{"formula": "InGaZnO4 in the amorphous phase", "case": "In atom (bonded to 6 O; 3.64 Å from the defect) at an O vacancy (charge +2; the missing O was bonded to 2 In, 1 Ga and 1 Zn; nearest metals In at 2.3 Å, In at 2.3 Å, Zn at 2.5 Å, Ga at 2.9 Å and Ga at 3.2 Å)", "xc": "r²SCAN", "remark": "such values missed their lab check, which had only other elements; a learned potential made the glass", "¹¹⁵In quadrupolar coupling constant C_Q [MHz]": 80, "asymmetry η_Q of the quadrupole coupling tensor": 0.47}